{"compound": "Li2CaO2", "space_group": "P-3m1", "method": "DFT-r2SCAN", "calculated electronic band gap [eV]": 5.24}
{"compound": "Ti2CSb", "space_group": "P63/mmc", "method": "r2SCAN+SOC", "density of states within about 0.2 eV of the Fermi energy [states/eV per atom]": 0.665}
{"compound": "TiSe3", "space_group": "P21/m", "method": "rVV10", "formation energy from the elements [eV atom⁻¹]": -0.78}
{"compound": "YInCu2O4", "space_group": "R-3m", "system": "1:1 superlattice", "method": "DFT-PBEsol", "electron effective mass m* [m_e]": 0.49}